- InGaZnO4 with an amorphous structure, In atom (neighbours O at 2.13, 2.13, 2.14 and 2.16 Å; H at 1.78 Å; nearest metal Zn at 2.99 Å; 1.78 Å from the defect) at an O vacancy holding two H (charge 0; as two H on metals; the missing O was bonded to 1 In, 1 Ga and 1 Zn; nearest metals Ga at 1.9 Å, Zn at 2.3 Å, In at 2.5 Å, Ga at 2.8 Å and Ga at 3.1 Å): HSE06 ΔSCF on r2SCAN geometries (remark: not checked against measurements; a learned potential made the glass; includes a lasting rearrangement of the glass) In 3d BE shift vs. mean In BE of the defect-free film 0.20 eV